Formula, Space group, Theory, Result
Cs2ScGaCl6, Fm-3m, r²SCAN+rVV10, density 3.26 g/cc; energy relative to competing phases 58 meV per atom; cohesive energy (E_coh) 3.84 eV/atom
Fe3GaH, "Pm-3m, cubic", "r²SCAN, from the Fermi surface", directionally averaged Drude plasma energy 5.47 eV
LaBiWO6, "Pc, monoclinic", r²SCAN with spin-orbit coupling, valley splitting energy at the top of the valence band with the r2SCAN meta-GGA 0.000 meV
Rb3Ga5Al4, "I-4m2, tetragonal", r2SCAN, density 3.90 g/cc; energy relative to competing phases -10 meV per atom; cohesive energy (E_coh) 2.72 eV/atom
tetragonal CrB, -, r2SCAN, fraction of incident solar radiation absorbed by a flat surface 38 %; Q_LSP (−ε′/ε″) at 633 nm 0.29; reflectance at 633 nm 58 %; absolute reflectance anisotropy between polarizations at 633 nm 2 points; intermediate-to-maximum principal plasma frequency ratio 0.98
Cs2LiInF6, "Fm-3m, cubic", r2SCAN, density 5.08 g/cc; energy relative to competing phases 24 meV per atom; cohesive energy (E_coh) 4.06 eV/atom
Tc2RhSi2, I4/mmm, PBEsol, net magnetic moment μ 0.0 μB/atom
TiBH, "P63/mmc, hexagonal", r2SCAN, volume 8 Å³/atom
MgS3, "Fdd2, orthorhombic", r2SCAN, net magnetic moment μ 0.0 μB/atom
NaInSn6, Fm-3m, anisotropic Eliashberg theory in PBEsol, Tc (aniso. Eliashberg) 7.5 K
Pd5ZnSe, P4/mmm, PBEsol, 300 K nanowire resistivity for a square cross section 8 nm on a side 45.2 micro-ohm cm
BaPdH3, "I4/mcm, tetragonal", PBEsol, volume 12 Å³/atom